First-principles data

DFT (r2SCAN) run on Ga2 V1 in Fddd finished: computed electronic band gap = 0.00 eV
DD-RSH-CAM run on C16Co3CrNO14 in P21/m, at 6 GPa finished: computed electronic band gap = 4.57 eV
WC run on CmPt2 in Fd-3m, at p = 3 GPa finished: computed electronic band gap = 0.00 eV
DFT-PBEsol run on Ba6 O2 Si1 Sn1 in P4/mmm finished: computed electronic band gap = 0.00 eV